Zn3SeTe2 (C222), +1.5% biaxial strain in the (001) plane
functional: Stillinger-Weber (force field)
remark: doubtful: it relaxed to a cell whose proportions differ from the given one's by over 8%
strain-induced change in total energy: 2.440 meV atom⁻¹
mean in-plane stress σ∥ (positive = tensile): 1.004 GPa

Pt3CuSi6 (R-3m)
functional: MACE-MPA-0 (machine-learned potential)
volume: 15.9 Å3/atom

P2S2Se (R-3m)
functional: r2SCAN+D3(BJ)
ΔEf: 0.09 eV per atom

C5FeO5 (C2/c), at 1.5 GPa
functional: DD-r2SCANH
calculated bandgap: 6.49 eV

C10H9BrClNO2 (P21), at 8 GPa
functional: rVV10
remark: doubtful: the cell isn't fully relaxed
calculated bandgap: 3.41 eV

Pu3Al (P4mm), +2.4% biaxial strain in the (001) plane
functional: r2SCAN
magnetic moment per atom: 0.00 μB per atom

Nb3Ru5Cu4 (Pmmm)
functional: r2SCAN+rVV10
mean density of states in a window of roughly ±0.4 eV centred on EF: 0.627 states/eV per atom

PuAl3 (Pm-3m), +1.5% biaxial strain in the (001) plane
functional: rVV10
magnetic moment per atom: 0.00 μB per atom

ZrNi6Ge6 (P6/mmm)
functional: PBEsol
elastic modulus C33: 383.5 GPa
elastic modulus C44: 68.88 GPa
ν (Hill average): 0.313
vL (polycrystal): 5.586 km s⁻¹
polycrystalline transverse sound velocity: 2.912 km s⁻¹
Debye temperature (elastic): 411.3 K

SrY2S3 (P-3m1), P-3m1 order with 33% unlike pairs
functional: HSE06
mean density of states in a window of roughly ±0.4 eV centred on EF: 0.279 states/eV per atom

V7Ge (Pm-3)
functional: PET-OMat-S (machine-learned potential)
bulk modulus B0: 179 GPa

CaTl2Se2O8 (R-3m)
functional: SevenNet-0 (machine-learned potential)
ΔEf: -1.23 eV per atom